Crystal & Space group & Functional & Remark & Calculated fundamental gap from G0W0 without electron–hole interaction [eV] \\
\hline
Li$_{2}$SrSiSe$_{4}$ & #121 & G0W0 from r²SCAN, before the exciton & - & 3.74 \\
ordered Mg$_{0.25}$Hg$_{0.75}$S & #215 & G0W0 from r²SCAN, before the exciton & - & 1.44 \\
ScGaO3 & C2/m & G0W0 from r²SCAN, before the exciton & - & 6.05 \\
Li2SO4 & P21/c & G0W0 from r²SCAN, before the exciton & - & 9.90 \\
CaTi2SnO6 & Pmn21 & G0W0 from r²SCAN, before the exciton & - & 2.66 \\
Tl4Si5O12 & C2/c & G0W0 from r²SCAN, before the exciton & - & 5.41 \\
chalcopyrite MgSiP2 & I-42d & G0W0 from r²SCAN, before the exciton & - & 2.31 \\
Tm(SeO3)F & P21/c & G0W0 from r²SCAN, before the exciton & 4f levels left out & 6.97 \\
double perovskite Ca$_{3}$TeO$_{6}$ & - & G0W0 from r²SCAN, before the exciton & - & 6.41 \\
β-NaFeO2-type CdGeN$_{2}$ & - & G0W0 from r²SCAN, before the exciton & - & 2.28 \\
N$_{2}$S$_{3}$O & #9 & G0W0 from r²SCAN, before the exciton & - & 4.25 \\
ScAsO$_{3}$ & #160 & G0W0 from r²SCAN, before the exciton & - & 6.41 \\
ordered Sc$_{0.5}$Al$_{0.5}$N & #26 & G0W0 from r²SCAN, before the exciton & - & 4.50 \\